First-principles data

CrZr5N6 (space group Pmmm, orthorhombic)
functional: PBEsol
net spin moment: 0.21 Bohr magnetons per atom

Ni3Fe2Mn (space group P2/m, monoclinic), +3% (001) biaxial strain
functional: r2SCAN
net spin moment: 1.94 Bohr magnetons per atom

ZnFe9Mg2O16 (space group C222, orthorhombic)
functional: PBE+U
net spin moment: 0.14 Bohr magnetons per atom

Sr3NiVO7 (space group I4mm)
functional: PBE+U
net spin moment: 0.08 Bohr magnetons per atom

nickel (space group Fm-3m, cubic), at 4.5 gigapascals
functional: WC
net spin moment: 0.61 Bohr magnetons per atom
expt.: Ni (Fm-3m) at ambient pressure: saturation moment per atom = 0.606 μB (at absolute zero)

B2 CoFe (space group Pm-3m, cubic)
functional: LDA
net spin moment: 2.14 Bohr magnetons per atom
expt.: saturation moment per atom = 2.5 μB (ordered CsCl type, 298 K, atomically ordered, approximate value)

V2Zr3K4O12 (space group P-3m1, trigonal)
functional: PBE+U
net spin moment: 0.10 Bohr magnetons per atom

YGdBr6, two-dimensional structure, biaxial strain ε∥ = +1%
functional: PBE
net spin moment: 0.88 Bohr magnetons per atom

CsMnW2O8 (space group P-1)
functional: r2SCAN
net spin moment: 0.00 Bohr magnetons per atom

Mn2SrAs2 (space group P-3m1, trigonal), alternating spin-up and spin-down (11-20) planes
functional: PBEsol
net spin moment: 0.00 Bohr magnetons per atom

NiPdCsF5 (space group Imma, orthorhombic)
functional: r2SCAN
net spin moment: 0.00 Bohr magnetons per atom

FeMoCa2Si2 (space group P-4m2, tetragonal), at 6 gigapascals
functional: optB88-vdW
net spin moment: 0.37 Bohr magnetons per atom

KFe2As2 (space group I4/mmm)
functional: SCAN
net spin moment: 0.48 Bohr magnetons per atom

Ni7FePt6 (space group P4/mmm, tetragonal)
functional: r2SCAN
net spin moment: 0.78 Bohr magnetons per atom

InMn3C (space group Pm-3m, cubic), fixed Ti3InC cell
functional: PBEsol
net spin moment: 1.88 Bohr magnetons per atom

CsVMo2O8 (space group P-3m1)
functional: PBEsol+U
net spin moment: 0.17 Bohr magnetons per atom

NiFe7 (space group C2/m, monoclinic), +2% (001) biaxial strain
functional: LDA
net spin moment: 1.89 Bohr magnetons per atom

Co2YF8 (space group I-42m, tetragonal)
functional: r2SCAN
net spin moment: 0.00 Bohr magnetons per atom

BiTiLa2O6 (space group R3, rhombohedral)
functional: PBE+U
net spin moment: 0.10 Bohr magnetons per atom

Ni4N (space group Pm-3m), -0.5% biaxial strain in the (110) plane
functional: PBEsol
net spin moment: 0.28 Bohr magnetons per atom

Co2MgO3 (space group P3m1, trigonal)
functional: RPBE
remark: not the ground state
net spin moment: 0.98 Bohr magnetons per atom

Ti2FeMnO6 (space group R3, rhombohedral), at 4.5 gigapascals
functional: r2SCAN
net spin moment: 0.10 Bohr magnetons per atom

InEuO2Cl (space group Cmcm, orthorhombic)
functional: PBE+U
net spin moment: 1.40 Bohr magnetons per atom

W3Mo2Fe5P6 (space group Cm)
functional: PBE
net spin moment: 0.26 Bohr magnetons per atom

Heusler TiCo2Sn (space group Fm-3m)
functional: LDA
net spin moment: 0.38 Bohr magnetons per atom
expt.: saturation moment per atom = 0.49 μB (full Heusler)

Li2FeSi2O6 (space group C2/c)
functional: PBE+U
net spin moment: 0.36 Bohr magnetons per atom

CoRuMoTi3 (space group P4mm, tetragonal), +1% (001) biaxial strain
functional: RPBE
net spin moment: 0.07 Bohr magnetons per atom

FeBa2TeO6 (space group P4/mmm, tetragonal), ordered, space group P4/mmm, 67% unlike pairs
functional: BLYP+U
net spin moment: 0.44 Bohr magnetons per atom

SnMo2VS8 (space group P-6m2)
functional: PBE+D3(BJ)
net spin moment: 0.07 Bohr magnetons per atom

MoVS3Se (space group P3m1)
functional: r2SCAN
net spin moment: 0.15 Bohr magnetons per atom

Fe2BiTiO6 (space group R3, rhombohedral)
functional: PBEsol
remark: not the ground state
net spin moment: 0.90 Bohr magnetons per atom

CaCoSiO4 (space group Pnma)
functional: r2SCAN
net spin moment: 0.43 Bohr magnetons per atom